First-principles data

DFT-HSE06 run on wurtzite ZnO (P63mc), C on O's site, charge +1, spin 3/2, about C3v symmetry, nucleus: Zn with 4 O at 1.96 to 1.99 Å, 3.81 Å from the atom with the most spin, mean of 6 alike (remark: this charge is never the stable one; the sign means little, as η is near 1) finished: eQV_zz/h (⁶⁷Zn) = 4.00 MHz, asymmetry parameter of the electric-field-gradient (EFG) tensor = 0.99